Relaxed structures from a DFT study of atomic H adsorbed on Si-terminated NbSi2(10-12) precovered with 13.7 F per nm²

They can include metastable forms and reference structures, such as a clean host or a free molecule. Learned potentials proposed many of the starting structures, and made any amorphous part.

A slab (F21HNb27Si60), relaxed in rev-vdW-DF2 with the first 45 atoms held:
109
Lattice="14.3393 0 0 -4.658 10.7008 0 0 0 22.5" pbc="T T F"
Si 10.837 1.617 6
Si 6.56 2.243 6.037
Si -0.275 5.184 6
Si 9.787 5.81 6.037
Si 2.952 8.751 6
Si -1.325 9.377 6.037
Si 13.782 0.504 6.487
Si 2.67 4.071 6.487
Si 5.897 7.638 6.487
Nb 8.364 0.541 6.881
Si 4.105 1.081 6.863
Nb 11.592 4.108 6.881
Si 7.332 4.648 6.863
Nb 0.479 7.674 6.881
Si 10.559 8.215 6.863
Nb 0.284 2.986 7.313
Nb 3.511 6.553 7.313
Nb 6.738 10.12 7.313
Nb 1.702 0.082 7.744
Nb 4.929 3.648 7.744
Nb 8.156 7.215 7.744
Si 9.119 3.031 7.763
Si -1.993 6.598 7.763
Si 1.234 10.165 7.763
Si 12.238 1.901 8.138
Si 1.126 5.468 8.138
Si 4.353 9.035 8.138
Si 6.803 2.023 8.588
Si 2.526 2.649 8.626
Si 10.03 5.59 8.588
Si 5.753 6.216 8.626
Si -1.082 9.157 8.588
Si 8.981 9.783 8.626
Si 9.748 0.911 9.076
Si -1.364 4.478 9.076
Si 1.863 8.045 9.076
Nb 4.331 0.947 9.47
Si 0.071 1.487 9.451
Nb 7.558 4.514 9.47
Si 3.298 5.054 9.451
Nb 10.785 8.081 9.47
Si 6.525 8.621 9.451
Nb 10.589 3.393 9.901
Nb -0.523 6.96 9.901
Nb 2.704 10.526 9.901
Nb 11.997 0.473 10.249
Si 5.118 3.392 10.319
Nb 0.911 4.047 10.283
Nb 4.098 7.597 10.255
Si 8.314 7.024 10.409
Si -2.828 10.55 10.386
Si 8.233 2.293 10.684
Si 11.468 5.876 10.699
Si 0.354 9.435 10.747
Si 2.819 2.425 11.137
Si 6.01 6.043 11.196
Si 1.742 6.639 11.24
Si 12.853 3.058 11.258
Si 9.22 9.552 11.265
Si 4.945 10.173 11.264
Si 5.702 1.328 11.647
Si 8.969 4.905 11.61
Si -2.143 8.445 11.646
Nb 3.56 4.871 12.002
Si 10.466 1.832 12.101
Si 2.532 8.996 12.105
Nb 0.273 1.36 12.246
Si -0.707 5.48 12.151
Nb 6.698 8.472 12.165
Nb 3.419 0.208 12.442
Nb 6.551 3.808 12.392
Nb 9.9 7.298 12.478
Si 12.287 0.197 12.788
Nb 7.948 0.848 12.813
Si 1.139 3.972 12.831
Nb 11.203 4.432 12.803
Si 4.326 7.502 12.8
Nb 0.089 8.053 12.9
Si 8.876 3.142 13.374
F 4.81 3.905 13.53
Si 2.644 2.281 13.668
Si -2.111 6.782 13.751
Si 2.708 6.114 14.038
F 6.819 5.28 14.144
Si 7.318 6.899 14.178
F 9.902 8.82 14.186
Si -3.949 10.445 14.212
H -1.174 7.968 14.309
F 9.283 0.064 14.43
F 12.461 3.716 14.405
F 8.952 6.508 14.373
F -2.341 10.017 14.406
Si 5.002 0.116 14.514
Si -0.811 2.376 14.493
F 1.283 6.845 14.483
Si 5.667 9.409 14.483
F 6.567 0.77 14.6
F 9.727 3.941 14.596
F 0.857 9.243 14.788
F 2.883 2.724 15.195
F 12.465 1.504 15.331
F -2.238 6.263 15.295
F 4.611 8.506 15.331
F 3.258 5.73 15.482
F 0.152 2.981 15.626
F 6.663 9.888 15.635
F 0.348 0.035 15.743
F 6.98 7.16 15.72
F 4.504 0.501 15.98

A slab (F21HNb27Si60), relaxed in rev-vdW-DF2 with the first 45 atoms held:
109
Lattice="14.3393 0 0 -4.658 10.7008 0 0 0 22.5" pbc="T T F"
Si 10.837 1.617 6
Si 6.56 2.243 6.037
Si -0.275 5.184 6
Si 9.787 5.81 6.037
Si 2.952 8.751 6
Si -1.325 9.377 6.037
Si 13.782 0.504 6.487
Si 2.67 4.071 6.487
Si 5.897 7.638 6.487
Nb 8.364 0.541 6.881
Si 4.105 1.081 6.863
Nb 11.592 4.108 6.881
Si 7.332 4.648 6.863
Nb 0.479 7.674 6.881
Si 10.559 8.215 6.863
Nb 0.284 2.986 7.313
Nb 3.511 6.553 7.313
Nb 6.738 10.12 7.313
Nb 1.702 0.082 7.744
Nb 4.929 3.648 7.744
Nb 8.156 7.215 7.744
Si 9.119 3.031 7.763
Si -1.993 6.598 7.763
Si 1.234 10.165 7.763
Si 12.238 1.901 8.138
Si 1.126 5.468 8.138
Si 4.353 9.035 8.138
Si 6.803 2.023 8.588
Si 2.526 2.649 8.626
Si 10.03 5.59 8.588
Si 5.753 6.216 8.626
Si -1.082 9.157 8.588
Si 8.981 9.783 8.626
Si 9.748 0.911 9.076
Si -1.364 4.478 9.076
Si 1.863 8.045 9.076
Nb 4.331 0.947 9.47
Si 0.071 1.487 9.451
Nb 7.558 4.514 9.47
Si 3.298 5.054 9.451
Nb 10.785 8.081 9.47
Si 6.525 8.621 9.451
Nb 10.589 3.393 9.901
Nb -0.523 6.96 9.901
Nb 2.704 10.526 9.901
Nb 11.995 0.472 10.243
Nb 4.089 7.601 10.247
Si 5.105 3.399 10.323
Nb 0.904 4.045 10.296
Si 8.316 7.029 10.407
Si -2.815 10.532 10.39
Si 8.225 2.301 10.683
Si 0.361 9.428 10.745
Si 11.465 5.876 10.753
Si 1.754 6.596 11.128
Si 2.818 2.426 11.162
Si 6.015 6.043 11.185
Si 12.856 3.058 11.273
Si 9.195 9.569 11.276
Si 4.934 10.163 11.255
Si 5.704 1.331 11.648
Si 8.99 4.941 11.641
Si -2.124 8.404 11.642
Nb 3.603 4.9 12.016
Si 10.438 1.828 12.084
Si -0.672 5.448 12.098
Si 2.522 8.977 12.104
Nb 6.671 8.465 12.158
Nb 0.28 1.351 12.26
Nb 3.434 0.195 12.426
Nb 6.565 3.808 12.389
Nb 9.866 7.348 12.516
Si 12.222 0.243 12.796
Nb 7.945 0.844 12.812
Si 1.26 3.924 12.815
Si 4.318 7.369 12.795
Nb 0.166 7.949 12.841
Nb 11.216 4.429 12.902
Si 8.872 3.151 13.373
F 4.79 3.886 13.516
Si 2.698 2.212 13.719
Si 2.066 6.321 13.705
F 6.779 5.254 14.13
Si 7.201 6.898 14.177
F -2.306 9.771 14.21
Si -3.842 10.463 14.241
Si -2.696 6.783 14.343
F 9.727 8.968 14.283
F 9.262 0.083 14.421
F 12.118 3.148 14.417
H -2.183 5.3 14.354
F 8.832 6.572 14.41
Si 5.63 9.413 14.441
Si -0.792 2.237 14.524
Si 0.344 10.663 14.502
F 6.569 0.61 14.591
F 9.653 3.961 14.633
F -1.15 7.399 14.586
F 0.815 9.068 14.787
F 2.879 2.7 15.238
F 4.506 8.491 15.188
F 2.303 6.018 15.274
F 0.049 3.321 15.382
F 6.572 9.865 15.649
F 12.942 1.268 15.65
F 6.794 7.123 15.709
F 0.861 0.116 15.8
F 11.128 6.927 15.852
F 4.497 0.345 15.967

A slab (F21HNb27Si60), relaxed in rev-vdW-DF2 with the first 45 atoms held:
109
Lattice="14.3393 0 0 -4.658 10.7008 0 0 0 22.5" pbc="T T F"
Si 10.837 1.617 6
Si 6.56 2.243 6.037
Si -0.275 5.184 6
Si 9.787 5.81 6.037
Si 2.952 8.751 6
Si -1.325 9.377 6.037
Si 13.782 0.504 6.487
Si 2.67 4.071 6.487
Si 5.897 7.638 6.487
Nb 8.364 0.541 6.881
Si 4.105 1.081 6.863
Nb 11.592 4.108 6.881
Si 7.332 4.648 6.863
Nb 0.479 7.674 6.881
Si 10.559 8.215 6.863
Nb 0.284 2.986 7.313
Nb 3.511 6.553 7.313
Nb 6.738 10.12 7.313
Nb 1.702 0.082 7.744
Nb 4.929 3.648 7.744
Nb 8.156 7.215 7.744
Si 9.119 3.031 7.763
Si -1.993 6.598 7.763
Si 1.234 10.165 7.763
Si 12.238 1.901 8.138
Si 1.126 5.468 8.138
Si 4.353 9.035 8.138
Si 6.803 2.023 8.588
Si 2.526 2.649 8.626
Si 10.03 5.59 8.588
Si 5.753 6.216 8.626
Si -1.082 9.157 8.588
Si 8.981 9.783 8.626
Si 9.748 0.911 9.076
Si -1.364 4.478 9.076
Si 1.863 8.045 9.076
Nb 4.331 0.947 9.47
Si 0.071 1.487 9.451
Nb 7.558 4.514 9.47
Si 3.298 5.054 9.451
Nb 10.785 8.081 9.47
Si 6.525 8.621 9.451
Nb 10.589 3.393 9.901
Nb -0.523 6.96 9.901
Nb 2.704 10.526 9.901
Nb 11.997 0.473 10.248
Si 5.118 3.393 10.319
Nb 0.91 4.047 10.284
Nb 4.098 7.597 10.255
Si 8.314 7.024 10.409
Si -2.828 10.55 10.386
Si 8.232 2.293 10.684
Si 11.469 5.876 10.699
Si 0.354 9.435 10.748
Si 2.819 2.426 11.137
Si 6.011 6.044 11.196
Si 1.742 6.639 11.24
Si 12.853 3.057 11.258
Si 9.22 9.552 11.267
Si 4.945 10.173 11.263
Si 5.702 1.328 11.647
Si 8.969 4.905 11.609
Si -2.142 8.445 11.646
Nb 3.559 4.872 12.002
Si 10.467 1.832 12.101
Si 2.532 8.997 12.106
Nb 0.272 1.36 12.246
Si -0.707 5.481 12.151
Nb 6.698 8.472 12.165
Nb 3.419 0.208 12.442
Nb 6.551 3.808 12.393
Nb 9.901 7.298 12.478
Si 12.285 0.198 12.788
Nb 7.949 0.848 12.813
Si 1.138 3.972 12.831
Nb 11.203 4.433 12.803
Si 4.327 7.503 12.8
Nb 0.089 8.053 12.9
Si 8.876 3.143 13.374
F 4.809 3.905 13.529
Si 2.642 2.281 13.667
Si -2.111 6.782 13.752
Si 2.707 6.114 14.038
F 6.818 5.281 14.144
Si 7.318 6.9 14.177
F 9.902 8.819 14.185
Si -3.951 10.445 14.213
H -1.176 7.971 14.308
F 9.283 0.064 14.43
F 12.46 3.716 14.405
F 8.951 6.508 14.372
F -2.342 10.019 14.408
Si 5.002 0.117 14.512
Si -0.813 2.376 14.492
F 1.282 6.845 14.483
Si 5.667 9.409 14.483
F 6.568 0.769 14.6
F 9.726 3.942 14.595
F 0.856 9.243 14.787
F 2.881 2.723 15.194
F 12.461 1.503 15.328
F -2.234 6.26 15.295
F 4.612 8.506 15.331
F 3.255 5.73 15.482
F 0.15 2.978 15.626
F 6.663 9.887 15.636
F 0.344 0.033 15.744
F 6.981 7.161 15.72
F 4.505 0.502 15.979

A slab (F21HNb27Si60), relaxed in rev-vdW-DF2 with the first 45 atoms held:
109
Lattice="14.3393 0 0 -4.658 10.7008 0 0 0 22.5" pbc="T T F"
Si 10.837 1.617 6
Si 6.56 2.243 6.037
Si -0.275 5.184 6
Si 9.787 5.81 6.037
Si 2.952 8.751 6
Si -1.325 9.377 6.037
Si 13.782 0.504 6.487
Si 2.67 4.071 6.487
Si 5.897 7.638 6.487
Nb 8.364 0.541 6.881
Si 4.105 1.081 6.863
Nb 11.592 4.108 6.881
Si 7.332 4.648 6.863
Nb 0.479 7.674 6.881
Si 10.559 8.215 6.863
Nb 0.284 2.986 7.313
Nb 3.511 6.553 7.313
Nb 6.738 10.12 7.313
Nb 1.702 0.082 7.744
Nb 4.929 3.648 7.744
Nb 8.156 7.215 7.744
Si 9.119 3.031 7.763
Si -1.993 6.598 7.763
Si 1.234 10.165 7.763
Si 12.238 1.901 8.138
Si 1.126 5.468 8.138
Si 4.353 9.035 8.138
Si 6.803 2.023 8.588
Si 2.526 2.649 8.626
Si 10.03 5.59 8.588
Si 5.753 6.216 8.626
Si -1.082 9.157 8.588
Si 8.981 9.783 8.626
Si 9.748 0.911 9.076
Si -1.364 4.478 9.076
Si 1.863 8.045 9.076
Nb 4.331 0.947 9.47
Si 0.071 1.487 9.451
Nb 7.558 4.514 9.47
Si 3.298 5.054 9.451
Nb 10.785 8.081 9.47
Si 6.525 8.621 9.451
Nb 10.589 3.393 9.901
Nb -0.523 6.96 9.901
Nb 2.704 10.526 9.901
Nb 4.09 7.603 10.24
Nb 11.993 0.498 10.307
Si 5.099 3.395 10.328
Nb 0.903 4.069 10.366
Si 8.309 7.008 10.402
Si -2.792 10.533 10.38
Si 8.228 2.299 10.689
Si 11.452 5.869 10.715
Si 0.358 9.432 10.744
Si 2.824 2.391 11.133
Si 1.737 6.606 11.138
Si 6.001 6.017 11.187
Si 9.279 9.524 11.168
Si 12.884 3.046 11.264
Si 4.946 10.164 11.275
Si 5.697 1.329 11.65
Si 8.963 4.911 11.648
Si -2.129 8.406 11.683
Si 10.391 1.843 12.026
Nb 3.56 4.871 12.029
Si -0.797 5.563 12.097
Si 2.528 8.989 12.101
Nb 0.317 1.329 12.229
Nb 6.677 8.437 12.174
Nb 6.555 3.792 12.399
Nb 3.437 0.192 12.451
Nb 9.864 7.301 12.475
Nb 7.938 0.829 12.808
Nb 11.228 4.364 12.787
Si 4.337 7.369 12.766
Si 7.845 10.658 12.783
Si 1.228 3.927 12.939
Nb 0.19 7.992 12.868
Si 8.887 3.132 13.391
F 4.785 3.889 13.546
Si 2.75 2.267 13.71
Si 2.175 6.438 13.728
Si -2.432 6.565 14.023
H 0.511 4.5 14.141
F 6.806 5.23 14.14
Si 7.262 6.862 14.181
F 9.913 8.814 14.169
Si -3.872 10.417 14.203
F 9.311 0.082 14.411
Si -0.872 2.241 14.441
F 12.471 3.625 14.423
F 8.892 6.529 14.403
F -2.289 9.937 14.433
Si 5.591 9.358 14.455
Si 0.369 10.676 14.52
F 6.594 0.629 14.6
F 9.73 3.881 14.635
F -1.121 7.472 14.597
F 0.861 9.091 14.815
F 12.261 1.303 15.009
F 4.438 8.473 15.189
F 2.903 2.665 15.262
F 2.422 6.121 15.292
F 11.427 6.191 15.523
F 0.371 0.005 15.721
F -0.038 2.647 15.742
F 6.849 7.095 15.71
F 6.543 9.747 15.674
F 4.536 0.373 15.985

A slab (F21HNb27Si60), relaxed in rev-vdW-DF2 with the first 45 atoms held:
109
Lattice="14.3393 0 0 -4.658 10.7008 0 0 0 22.5" pbc="T T F"
Si 10.837 1.617 6
Si 6.56 2.243 6.037
Si -0.275 5.184 6
Si 9.787 5.81 6.037
Si 2.952 8.751 6
Si -1.325 9.377 6.037
Si 13.782 0.504 6.487
Si 2.67 4.071 6.487
Si 5.897 7.638 6.487
Nb 8.364 0.541 6.881
Si 4.105 1.081 6.863
Nb 11.592 4.108 6.881
Si 7.332 4.648 6.863
Nb 0.479 7.674 6.881
Si 10.559 8.215 6.863
Nb 0.284 2.986 7.313
Nb 3.511 6.553 7.313
Nb 6.738 10.12 7.313
Nb 1.702 0.082 7.744
Nb 4.929 3.648 7.744
Nb 8.156 7.215 7.744
Si 9.119 3.031 7.763
Si -1.993 6.598 7.763
Si 1.234 10.165 7.763
Si 12.238 1.901 8.138
Si 1.126 5.468 8.138
Si 4.353 9.035 8.138
Si 6.803 2.023 8.588
Si 2.526 2.649 8.626
Si 10.03 5.59 8.588
Si 5.753 6.216 8.626
Si -1.082 9.157 8.588
Si 8.981 9.783 8.626
Si 9.748 0.911 9.076
Si -1.364 4.478 9.076
Si 1.863 8.045 9.076
Nb 4.331 0.947 9.47
Si 0.071 1.487 9.451
Nb 7.558 4.514 9.47
Si 3.298 5.054 9.451
Nb 10.785 8.081 9.47
Si 6.525 8.621 9.451
Nb 10.589 3.393 9.901
Nb -0.523 6.96 9.901
Nb 2.704 10.526 9.901
Nb 4.088 7.596 10.24
Nb 11.996 0.478 10.283
Si 5.103 3.401 10.326
Nb 0.909 4.051 10.296
Si 8.316 7.02 10.404
Si -2.804 10.531 10.388
Si 8.209 2.305 10.684
Si 11.46 5.877 10.722
Si 0.362 9.437 10.736
Si 1.751 6.604 11.127
Si 2.813 2.425 11.159
Si 6.008 6.036 11.193
Si 9.245 9.546 11.237
Si 12.879 3.043 11.251
Si 4.941 10.16 11.264
Si 5.702 1.334 11.646
Si 8.975 4.918 11.634
Si -2.128 8.397 11.667
Si 10.368 1.806 12.04
Nb 3.592 4.897 12.016
Si 2.527 8.973 12.089
Si -0.713 5.482 12.183
Nb 6.68 8.468 12.157
Nb 0.278 1.336 12.262
Nb 3.433 0.2 12.431
Nb 6.565 3.8 12.395
Nb 9.856 7.32 12.482
Si 12.273 0.185 12.835
Nb 7.936 0.827 12.81
Si 1.234 3.941 12.823
Nb 11.225 4.37 12.784
Si 4.323 7.354 12.784
Nb 0.184 7.992 12.845
Si 8.879 3.145 13.392
F 4.791 3.889 13.518
H 11.237 1.119 13.583
Si 2.706 2.237 13.709
Si 2.029 6.295 13.701
F 6.788 5.266 14.132
Si -2.479 6.532 14.07
Si 7.26 6.896 14.166
F 9.817 8.863 14.236
Si -3.864 10.418 14.221
F -2.29 9.834 14.268
F 9.208 0.001 14.417
F 12.293 3.412 14.408
F 8.888 6.529 14.375
Si 5.619 9.356 14.448
Si -0.763 2.294 14.545
Si 0.346 10.671 14.506
F 6.566 0.629 14.594
F 9.679 3.916 14.645
F -1.127 7.425 14.562
F 0.837 9.081 14.793
F 2.916 2.711 15.228
F 4.531 8.406 15.209
F 2.279 6.025 15.273
F 0.177 3.212 15.478
F 12.805 1.373 15.607
F 11.368 6.267 15.585
F 6.546 9.861 15.647
F 6.895 7.144 15.705
F 0.682 0.054 15.781
F 4.495 0.349 15.97
